Mg3Ag5 (Cmmm)
functional: DFT-r2SCAN
Ag 4d projected DOS at the Fermi level (states/eV per Ag atom): 0.031